According to RPBE, a film with its surfaces parallel to the (111) planes of Zr (≈10 Å thick, Zr → Hf substitution at the outermost Zr sites) has a DOS within ~0.2 eV of E_F of 1.679 states/eV per atom.

According to PBEsol, the (11-20) face of hexagonal CoCu in P-6m2 (3.7 Å slab) has a DOS within ~0.2 eV of E_F of 1.077 states/eV per atom, a DOS spin polarization near E_F of -62.97 % and a largest local magnetic moment (spin contribution) of 1.872 μB.